KGeP in P63mc
functional: PET-OMAD-S (machine-learned potential)
formation energy: -0.32 eV per atom

Ba2Ag2AsBi in P-6m2
functional: DFT (r2SCAN)
formation energy: -0.84 eV per atom

YPt3P in P4mm
functional: r2SCAN+SOC
formation energy: -1.09 eV per atom

NdGeBi in Cmcm
functional: DFT (r2SCAN)
formation energy: -0.75 eV per atom